Calculated properties

## BeAg2SiS4 [I-4], B substituting for Si, 1 in 5
PET-OMAD-S (machine-learned potential) results
energy of substitution: 1.2 eV

## Ba3MgAg2 [P4/mmm], Pt_Ag, 1 of 8 replaced
r²SCAN+SOC results
energy of substitution: -1.0 eV

## Zr5Sn3C [P63/mcm], Pb_Sn, 1 of 12 replaced
r²SCAN+rVV10+SOC results
remark: doubtful: it includes the strain energy of another functional's geometry
energy of substitution: 0.6 eV

## Ga4Al3As4Sb3 [P1], Ge_As (site 3 of 4), 1 of 8 replaced
HSE06 results
remark: doubtful: it includes the strain energy of another functional's geometry
energy of substitution: 1.6 eV

## palladinite (palladium monoxide), P_O, 1 of 16 replaced
r2SCAN results
energy of substitution: 1.0 eV

## Na2PbMnCl6 [R3], Se_Cl (site 1 of 2), 1 of 24 replaced
r2SCAN results
energy of substitution: 2.7 eV

## Hf3S5Te [P3m1], Se_Te, 1 of 4 replaced
r²SCAN+SOC results
remark: doubtful: it includes the strain energy of another functional's geometry
energy of substitution: -1.0 eV

## Hf2ZrS4Se2 [P1], Sb_Zr, 1 of 4 replaced
LDA results
remark: doubtful: it includes the strain energy of another functional's geometry
energy of substitution: 4.4 eV

## Ca2Ru2O7 [I41/amd], P_O (next to 2 Ru), 1 of 28 replaced
r2SCAN results
energy of substitution: 4.3 eV

## Al2PBi [I-42d], O substituting for P, 1 in 8
PBEsol results
energy of substitution: -1.5 eV

## 4Hb-TaS2 [P63/mmc], Li substituting for Ta (site 2 of 2), 1 in 12
r²SCAN+D3(BJ)-ATM results
energy of substitution: 2.7 eV

## Hf2TiSSe5 [P3m1], As substituting for S, 1 in 4
rev-vdW-DF2 results
remark: doubtful: it includes the strain energy of another functional's geometry
energy of substitution: 2.6 eV